Simulation summary

compound & symmetry & system & theory & remark & result & experiment \\
\hline
ordered Ca₀.₅Sr₀.₅O₂ & I422 & (100) facet, 7.3 Å thick film & PBE0@PBE & - & electron affinity χ 0.69 eV & - \\
Ga₄AlAsP₂Sb₂ & Cm & - & DFT-LDA & - & orientationally averaged effective hole mass (harmonic average) 0.131 m0; excess enthalpy over a mechanical mixture of Cm Ga₄AlAs₃Sb₂ and Cm Ga₄AlP₃Sb₂ 3.059 meV/atom & - \\
SnSi₂Ge₃ & P3m1 & aluminum replacing tin, sublattice concentration 1/4 & DFT (PBEsol) & doubtful: it includes the strain energy of another functional's geometry & substitution energy -0.21 eV & - \\
bcc Li & - & neutral interstitial lithium, 54 atoms per supercell & DFT (PBEsol) & - & displacement d_max of the most displaced host atom 1.021 Å & - \\
V₂STe₂ & P6̄m2 & (112̄0) facet, 5.6 Å thick film & MACE-MPA-0 (machine-learned potential) & - & surface energy per unit area 0.35 J/m^2 & - \\
Cd₂HgSeTe₂ & P3m1 & - & hybrid DFT (HSE06) & - & theoretical band-gap energy 0.45 eV & - \\
hexagonal ZnSe & - & (101̄0) facet, 3.5 Å thick film & HSE06@PBE & - & valence band maximum below the vacuum level 6.44 eV & ZnSe (F-43m): ionisation energy = 6.7 eV (sum of band gap and electron affinity) \\
Ni₃TeO₆ & R3 & gallium replacing nickel (site 3 of 3), sublattice concentration 1/12 & DFT (PBEsol) & doubtful: the moment doesn't fit the electron count, so bands are partly filled on this k-mesh & theoretical energy gap between occupied and unoccupied states 0.000 eV & - \\